Compound & Case & Functional & Remark & Total Bader charge of the atoms that came from the gas (at the transition state) [e] & Total Bader charge of the atoms that came from the gas (with the products adsorbed) [e] \\
\hline
hydroxylated (101) face of α-cristobalite (SiO2) bearing 4.9 Q³ silanols per nm² & etch step (*O)3SiCl + H2O(g) → (*O)2SiCl(OH) + *OH (H2O breaking the Si-O back bond), simulation box with 1.63 nm² in-plane area & r2SCAN+rVV10 & charges from the smooth valence density & -0.06 & -0.09 \\